Relaxed structures from a DFT study of interstitial W at the perfect 60° dislocation in Si (Fd-3m)

They can include metastable forms and reference structures, such as a clean host or a free molecule. Learned potentials proposed many of the starting structures, and made any amorphous part.

The defect in the dipole's cell (Si576W), relaxed in r2SCAN:
577
Lattice="18.2425 -18.9558 -1.0481 21.6862 18.9558 0.6063 0 0 15.3992" pbc="T T T"
Si 23.813 -0.399 -0.183
Si 25.956 0.441 -0.198
Si 17.617 -2.759 -0.061
Si 19.845 -16.193 0.017
Si 22.127 -15.397 0.027
Si 15.471 -3.596 0.008
Si 22.068 -3.561 -0.026
Si 24.264 -2.741 -0.002
Si 15.496 -15.43 0.068
Si 15.64 -13.08 0.139
Si 22.281 -13.03 0.074
Si 24.552 -12.267 0.113
Si 17.845 -12.249 0.091
Si 17.884 -9.89 0.109
Si 24.59 -9.873 0.108
Si 20.093 -9.086 0.084
Si 13.495 -6.835 0.146
Si 20.034 -6.724 0.053
Si 26.831 -6.646 0.115
Si 15.635 -5.949 0.088
Si 22.241 -5.926 0.051
Si 29.087 -3.3 0.112
Si 11.299 -3.184 0.142
Si 13.536 -9.152 0.178
Si 26.845 -9.071 0.164
Si 29.084 -5.75 0.17
Si 11.337 -9.881 0.346
Si 31.556 -2.627 0.261
Si 10.899 -0.935 0.332
Si 32.243 -0.325 0.4
Si 9.127 -6.147 0.482
Si 38.843 -0.418 0.533
Si 34.528 0.385 0.488
Si 6.913 -6.791 0.605
Si 9.145 -3.861 0.588
Si 34.966 2.721 0.73
Si 5.012 -2.75 0.763
Si 30.805 3.816 0.878
Si 33.02 6.771 0.888
Si 5.456 -0.414 0.975
Si 7.726 0.31 1.041
Si 1.185 0.419 0.985
Si 30.812 6.105 0.994
Si 29.057 0.899 1.142
Si 8.412 2.621 1.136
Si 28.597 9.858 1.141
Si 28.648 3.148 1.336
Si 10.848 3.294 1.343
Si 10.843 5.748 1.295
Si 26.439 6.811 1.338
Si 13.079 9.072 1.305
Si 26.397 9.13 1.309
Si 15.353 12.302 1.328
Si 17.673 5.921 1.43
Si 24.294 5.936 1.396
Si 13.093 6.645 1.356
Si 19.886 6.715 1.43
Si 19.834 9.079 1.399
Si 15.328 9.896 1.355
Si 22.048 9.878 1.377
Si 22.098 12.237 1.397
Si 17.645 13.005 1.405
Si 24.307 13.064 1.351
Si 24.483 15.415 1.429
Si 15.62 2.731 1.494
Si 22.305 2.752 1.542
Si 17.827 3.555 1.513
Si 24.457 3.583 1.475
Si 17.863 15.362 1.547
Si 20.145 16.196 1.481
Si 13.974 -0.455 1.675
Si 20.53 -0.408 1.726
Si 27.184 -0.294 1.749
Si 16.11 0.393 1.662
Si 22.708 0.409 1.733
Si 18.769 -15.395 1.949
Si 18.737 -3.567 1.884
Si 25.53 -3.496 1.934
Si 14.37 -2.806 1.926
Si 20.916 -2.758 1.874
Si 16.533 -16.233 1.974
Si 18.933 -13.036 2.005
Si 21.171 -12.236 1.998
Si 21.216 -9.868 2.007
Si 16.79 -9.098 2.039
Si 23.453 -9.078 2.022
Si 16.729 -6.745 2.014
Si 23.41 -6.699 1.983
Si 18.91 -5.927 1.969
Si 25.644 -5.881 2.017
Si 12.363 -3.912 2.046
Si 27.777 -2.609 1.98
Si 14.576 -12.264 2.071
Si 14.608 -9.928 2.098
Si 27.971 -9.915 2.108
Si 30.218 -6.608 2.124
Si 12.432 -6.194 2.124
Si 32.51 -5.866 2.229
Si 32.62 -3.482 2.24
Si 31.195 0.7 2.241
Si 10.234 -9.169 2.309
Si 10.227 -6.868 2.368
Si 34.966 -2.742 2.371
Si 35.509 -0.418 2.431
Si 37.784 0.387 2.458
Si 5.867 -5.972 2.555
Si 8.133 -2.955 2.551
Si 5.95 -3.645 2.656
Si 33.963 3.604 2.669
Si 10.854 -0.902 2.777
Si 31.759 2.924 2.754
Si 34.059 5.936 2.775
Si 2.217 -0.397 2.909
Si 4.501 0.406 2.943
Si 8.578 -0.673 2.96
Si 4.968 2.744 2.999
Si 29.72 6.81 2.972
Si 29.699 9.115 3.035
Si 7.311 3.468 3.062
Si 7.424 5.859 3.094
Si 27.553 6.036 3.242
Si 9.711 6.605 3.196
Si 11.958 9.913 3.214
Si 25.31 9.929 3.229
Si 12.153 2.628 3.322
Si 14.284 5.886 3.302
Si 16.515 6.711 3.338
Si 23.189 6.728 3.32
Si 16.469 9.096 3.295
Si 23.135 9.083 3.297
Si 18.715 9.865 3.323
Si 18.767 12.233 3.334
Si 25.345 12.256 3.263
Si 21.012 13.033 3.329
Si 25.56 2.794 3.416
Si 14.397 3.502 3.382
Si 21.171 3.563 3.446
Si 27.653 3.71 3.37
Si 21.003 5.922 3.363
Si 21.205 15.394 3.4
Si 23.451 16.222 3.376
Si 12.691 0.309 3.504
Si 18.987 2.756 3.461
Si 17.215 -0.419 3.629
Si 19.376 0.408 3.621
Si 23.92 -0.389 3.678
Si 26.09 0.485 3.679
Si 22.097 -3.553 3.811
Si 17.616 -2.764 3.794
Si 24.314 -2.738 3.831
Si 19.832 -16.195 3.863
Si 15.472 -15.432 3.905
Si 22.114 -15.393 3.873
Si 22.275 -13.027 3.921
Si 17.841 -12.251 3.938
Si 20.096 -9.084 3.93
Si 20.041 -6.719 3.896
Si 15.631 -5.958 3.943
Si 22.253 -5.92 3.894
Si 15.475 -3.603 3.852
Si 11.227 -3.003 3.857
Si 15.632 -13.078 3.975
Si 24.548 -12.264 3.958
Si 17.885 -9.891 3.956
Si 24.589 -9.871 3.955
Si 26.844 -9.071 4.013
Si 26.83 -6.645 3.965
Si 29.081 -5.756 4.023
Si 29.066 -3.306 3.97
Si 13.539 -9.189 4.056
Si 13.507 -6.879 4.05
Si 11.336 -9.917 4.199
Si 31.496 -2.638 4.176
Si 32.064 -0.307 4.197
Si 9.137 -6.103 4.321
Si 34.409 0.409 4.324
Si 6.926 -6.772 4.446
Si 9.145 -3.805 4.412
Si 38.816 -0.425 4.371
Si 5.024 -2.75 4.625
Si 34.93 2.732 4.564
Si 33.016 6.729 4.74
Si 1.146 0.42 4.82
Si 30.81 3.767 4.77
Si 5.556 -0.426 4.862
Si 30.802 6.066 4.863
Si 7.896 0.289 4.977
Si 8.444 2.627 4.994
Si 28.605 9.873 4.987
Si 10.849 5.754 5.149
Si 26.43 6.845 5.133
Si 26.397 9.157 5.129
Si 10.863 3.303 5.2
Si 24.297 5.94 5.239
Si 13.097 6.646 5.208
Si 13.083 9.071 5.161
Si 15.337 9.874 5.221
Si 22.044 9.881 5.228
Si 22.092 12.243 5.25
Si 15.378 12.266 5.216
Si 24.307 13.062 5.212
Si 15.61 2.731 5.341
Si 28.723 2.967 5.325
Si 24.448 3.586 5.327
Si 17.666 5.925 5.281
Si 19.882 6.713 5.284
Si 19.829 9.079 5.253
Si 17.655 13.022 5.261
Si 17.832 15.387 5.32
Si 24.48 15.416 5.288
Si 20.119 16.192 5.328
Si 22.298 2.756 5.382
Si 17.821 3.554 5.363
Si 13.843 -0.501 5.498
Si 16.006 0.382 5.497
Si 22.704 0.412 5.544
Si 20.54 -0.41 5.552
Si 18.741 -3.572 5.726
Si 20.917 -2.76 5.706
Si 27.243 -0.321 5.676
Si 16.514 -16.23 5.816
Si 18.757 -15.4 5.797
Si 21.166 -12.24 5.849
Si 23.405 -6.705 5.833
Si 18.917 -5.93 5.815
Si 12.291 -3.744 5.811
Si 25.524 -3.507 5.79
Si 14.373 -2.811 5.766
Si 18.927 -13.04 5.854
Si 14.593 -12.281 5.926
Si 21.212 -9.872 5.856
Si 16.794 -9.097 5.888
Si 23.45 -9.084 5.871
Si 16.736 -6.743 5.862
Si 12.383 -6.07 5.94
Si 25.639 -5.89 5.87
Si 27.776 -2.64 5.854
Si 14.625 -9.955 5.957
Si 27.97 -9.912 5.958
Si 30.215 -6.605 5.981
Si 10.239 -9.157 6.147
Si 32.505 -5.862 6.088
Si 32.612 -3.474 6.14
Si 10.22 -6.852 6.207
Si 34.959 -2.741 6.181
Si 35.467 -0.412 6.25
Si 31.383 0.636 6.225
Si 37.76 0.389 6.29
Si 5.886 -5.967 6.406
Si 8.198 -2.954 6.418
Si 29.1 0.864 6.407
Si 5.998 -3.636 6.508
Si 34.006 3.609 6.54
Si 31.819 2.917 6.636
Si 34.075 5.937 6.635
Si 2.188 -0.392 6.727
Si 4.456 0.417 6.745
Si 4.964 2.749 6.836
Si 29.714 6.822 6.823
Si 8.784 -0.73 6.914
Si 7.309 3.482 6.9
Si 7.422 5.869 6.937
Si 29.704 9.126 6.881
Si 9.71 6.61 7.044
Si 27.582 3.873 7.139
Si 27.506 6.157 7.061
Si 23.141 9.083 7.143
Si 11.957 9.915 7.067
Si 25.328 9.904 7.085
Si 25.365 12.241 7.113
Si 12.155 2.596 7.18
Si 14.393 3.491 7.236
Si 14.28 5.877 7.156
Si 21.012 5.918 7.211
Si 16.511 6.703 7.196
Si 23.198 6.73 7.168
Si 16.467 9.087 7.162
Si 18.711 9.865 7.177
Si 18.76 12.234 7.187
Si 21.003 13.033 7.185
Si 21.18 15.395 7.245
Si 23.424 16.227 7.218
Si 18.991 2.754 7.308
Si 25.558 2.791 7.253
Si 21.177 3.558 7.297
Si 17.215 -0.416 7.444
Si 12.756 0.282 7.426
Si 19.389 0.405 7.449
Si 23.807 -0.4 7.509
Si 25.949 0.441 7.5
Si 22.063 -3.564 7.648
Si 17.617 -2.76 7.636
Si 19.84 -16.192 7.708
Si 22.123 -15.398 7.721
Si 20.032 -6.726 7.746
Si 22.239 -5.929 7.741
Si 15.471 -3.598 7.707
Si 24.258 -2.744 7.656
Si 15.489 -15.435 7.773
Si 15.636 -13.085 7.836
Si 22.279 -13.031 7.77
Si 17.842 -12.251 7.789
Si 24.551 -12.269 7.81
Si 17.882 -9.893 7.806
Si 24.588 -9.875 7.806
Si 20.092 -9.088 7.78
Si 13.495 -6.839 7.845
Si 26.827 -6.649 7.817
Si 15.634 -5.952 7.786
Si 29.075 -3.303 7.844
Si 11.301 -3.185 7.843
Si 13.535 -9.157 7.875
Si 26.843 -9.074 7.864
Si 29.079 -5.755 7.884
Si 11.338 -9.893 8.044
Si 10.902 -0.935 8.031
Si 31.541 -2.636 8.106
Si 9.128 -6.148 8.181
Si 38.824 -0.412 8.209
Si 32.237 -0.336 8.158
Si 34.517 0.378 8.234
Si 6.914 -6.792 8.303
Si 9.147 -3.861 8.287
Si 5.013 -2.75 8.448
Si 34.958 2.715 8.433
Si 30.809 3.794 8.614
Si 33.023 6.755 8.582
Si 5.457 -0.413 8.662
Si 7.727 0.31 8.733
Si 1.173 0.421 8.67
Si 30.815 6.088 8.709
Si 8.412 2.62 8.83
Si 28.598 9.857 8.84
Si 29.058 0.873 8.853
Si 28.645 3.126 9.04
Si 10.848 3.293 9.04
Si 10.842 5.746 8.993
Si 26.439 6.809 9.036
Si 13.077 9.067 9.013
Si 26.398 9.128 9.007
Si 24.308 13.064 9.046
Si 17.673 5.92 9.13
Si 24.294 5.935 9.094
Si 13.092 6.641 9.057
Si 19.886 6.713 9.129
Si 19.835 9.076 9.098
Si 15.328 9.885 9.081
Si 22.048 9.877 9.074
Si 22.099 12.236 9.091
Si 15.352 12.288 9.094
Si 17.64 13.009 9.121
Si 17.826 15.375 9.125
Si 24.485 15.415 9.106
Si 15.621 2.73 9.193
Si 22.304 2.75 9.239
Si 17.828 3.553 9.212
Si 24.456 3.582 9.173
Si 20.122 16.203 9.19
Si 13.976 -0.456 9.375
Si 20.528 -0.41 9.422
Si 27.16 -0.298 9.447
Si 16.112 0.392 9.362
Si 22.705 0.407 9.429
Si 18.791 -15.379 9.649
Si 18.741 -3.568 9.578
Si 25.449 -3.517 9.602
Si 14.372 -2.808 9.626
Si 20.921 -2.759 9.562
Si 27.651 -2.637 9.639
Si 16.563 -16.201 9.675
Si 18.94 -13.025 9.703
Si 21.175 -12.234 9.696
Si 21.211 -9.87 9.704
Si 16.789 -9.1 9.737
Si 23.445 -9.087 9.719
Si 16.729 -6.746 9.712
Si 23.392 -6.71 9.678
Si 18.911 -5.929 9.665
Si 25.617 -5.9 9.711
Si 12.364 -3.913 9.747
Si 14.573 -12.268 9.768
Si 14.606 -9.93 9.796
Si 27.964 -9.924 9.809
Si 30.202 -6.617 9.838
Si 12.432 -6.195 9.823
Si 10.234 -9.17 10.006
Si 32.485 -5.829 9.978
Si 31.164 0.626 10.005
Si 10.228 -6.87 10.067
Si 35.171 -2.716 10.06
Si 35.654 -0.376 10.125
Si 32.477 -3.433 10.17
Si 8.131 -2.954 10.246
Si 37.872 0.425 10.175
Si 5.867 -5.969 10.251
Si 5.946 -3.642 10.348
Si 33.942 3.593 10.364
Si 10.853 -0.902 10.476
Si 31.751 2.863 10.488
Si 34.054 5.929 10.478
Si 2.229 -0.395 10.587
Si 4.509 0.406 10.63
Si 8.576 -0.672 10.656
Si 4.971 2.744 10.691
Si 29.717 6.814 10.673
Si 29.697 9.118 10.735
Si 7.312 3.465 10.757
Si 7.422 5.855 10.791
Si 27.552 6.034 10.94
Si 9.709 6.599 10.894
Si 11.951 9.907 10.918
Si 25.31 9.93 10.926
Si 12.152 2.627 11.021
Si 14.284 5.883 11.003
Si 16.518 6.701 11.042
Si 23.19 6.727 11.018
Si 16.476 9.082 11.006
Si 23.136 9.082 10.993
Si 18.719 9.862 11.022
Si 18.776 12.231 11.033
Si 25.347 12.257 10.958
Si 21.021 13.03 11.027
Si 25.553 2.794 11.116
Si 14.397 3.499 11.082
Si 21.172 3.561 11.145
Si 27.647 3.707 11.067
Si 21.004 5.92 11.061
Si 21.243 15.389 11.07
Si 23.476 16.223 11.057
Si 12.691 0.308 11.203
Si 18.989 2.753 11.159
Si 17.217 -0.421 11.329
Si 19.379 0.405 11.32
Si 23.911 -0.391 11.377
Si 26.079 0.486 11.38
Si 22.082 -3.554 11.511
Si 17.624 -2.765 11.494
Si 24.29 -2.742 11.529
Si 19.855 -16.185 11.56
Si 15.52 -15.392 11.611
Si 22.127 -15.394 11.571
Si 22.273 -13.033 11.62
Si 17.855 -12.237 11.639
Si 20.099 -9.081 11.63
Si 20.038 -6.717 11.596
Si 15.634 -5.958 11.642
Si 22.248 -5.921 11.594
Si 15.481 -3.602 11.552
Si 28.73 -3.454 11.627
Si 11.223 -3.003 11.556
Si 15.645 -13.047 11.678
Si 24.54 -12.28 11.658
Si 17.888 -9.881 11.656
Si 24.566 -9.898 11.655
Si 26.81 -9.115 11.713
Si 13.508 -6.878 11.75
Si 26.765 -6.714 11.664
Si 28.98 -5.844 11.718
Si 13.539 -9.188 11.755
Si 11.335 -9.913 11.897
Si 30.958 -2.766 11.865
Si 31.855 -0.626 11.905
Si 9.136 -6.101 12.019
W 34.129 -1.807 12.019
Si 6.924 -6.765 12.144
Si 9.139 -3.802 12.111
Si 38.907 -0.418 12.065
Si 34.628 0.548 12.06
Si 5.029 -2.749 12.322
Si 34.961 2.851 12.29
Si 33.011 6.733 12.438
Si 1.206 0.43 12.516
Si 30.797 3.77 12.466
Si 5.554 -0.424 12.559
Si 30.799 6.069 12.561
Si 7.895 0.289 12.675
Si 8.443 2.627 12.693
Si 28.601 9.881 12.683
Si 10.849 5.753 12.849
Si 26.427 6.848 12.83
Si 26.395 9.16 12.827
Si 10.862 3.302 12.899
Si 24.295 5.942 12.939
Si 13.097 6.646 12.908
Si 13.083 9.071 12.862
Si 15.341 9.875 12.921
Si 22.048 9.878 12.927
Si 22.101 12.239 12.947
Si 15.379 12.268 12.92
Si 24.313 13.063 12.91
Si 15.61 2.729 13.041
Si 28.712 2.969 13.025
Si 24.446 3.587 13.029
Si 17.67 5.916 12.982
Si 19.884 6.711 12.983
Si 19.834 9.076 12.951
Si 17.663 13.017 12.955
Si 18.035 15.363 13.016
Si 24.488 15.417 12.982
Si 20.251 16.202 13.021
Si 22.298 2.756 13.083
Si 17.824 3.548 13.064
Si 13.842 -0.501 13.197
Si 16.007 0.38 13.197
Si 22.706 0.412 13.248
Si 20.542 -0.41 13.256
Si 18.746 -3.57 13.433
Si 20.924 -2.759 13.418
Si 27.235 -0.325 13.37
Si 16.561 -16.196 13.519
Si 18.792 -15.382 13.497
Si 21.175 -12.235 13.55
Si 23.392 -6.71 13.538
Si 18.92 -5.928 13.519
Si 12.291 -3.743 13.51
Si 25.462 -3.517 13.513
Si 14.374 -2.811 13.464
Si 18.939 -13.027 13.556
Si 14.594 -12.272 13.63
Si 21.211 -9.87 13.559
Si 16.797 -9.094 13.59
Si 23.445 -9.088 13.573
Si 16.739 -6.74 13.564
Si 12.384 -6.068 13.639
Si 25.619 -5.9 13.575
Si 32.472 -3.357 13.56
Si 27.68 -2.661 13.573
Si 14.626 -9.948 13.659
Si 27.967 -9.916 13.657
Si 30.211 -6.597 13.663
Si 32.491 -5.777 13.733
Si 10.237 -9.152 13.846
Si 10.219 -6.848 13.905
Si 35.302 -2.701 13.92
Si 31.373 0.601 13.856
Si 35.673 -0.381 13.983
Si 37.892 0.428 13.983
Si 5.885 -5.964 14.108
Si 8.193 -2.953 14.12
Si 29.097 0.865 14.098
Si 5.991 -3.633 14.214
Si 31.814 2.892 14.307
Si 33.985 3.637 14.268
Si 34.07 5.961 14.341
Si 2.206 -0.39 14.439
Si 4.468 0.419 14.452
Si 4.97 2.751 14.54
Si 29.708 6.837 14.514
Si 8.779 -0.729 14.616
Si 7.313 3.481 14.603
Si 7.422 5.867 14.639
Si 29.7 9.138 14.577
Si 9.71 6.608 14.745
Si 27.575 3.881 14.836
Si 27.502 6.164 14.759
Si 23.142 9.084 14.845
Si 11.953 9.921 14.762
Si 25.328 9.906 14.785
Si 25.365 12.244 14.815
Si 12.154 2.596 14.88
Si 14.393 3.49 14.936
Si 14.281 5.876 14.855
Si 21.013 5.919 14.912
Si 16.514 6.698 14.893
Si 23.199 6.731 14.869
Si 16.473 9.079 14.854
Si 18.715 9.863 14.874
Si 18.77 12.233 14.88
Si 21.014 13.029 14.881
Si 23.458 16.229 14.927
Si 18.992 2.754 15.01
Si 25.557 2.791 14.955
Si 21.177 3.558 14.999
Si 21.23 15.387 14.957
Si 17.215 -0.415 15.145
Si 12.754 0.281 15.126
Si 19.39 0.405 15.152
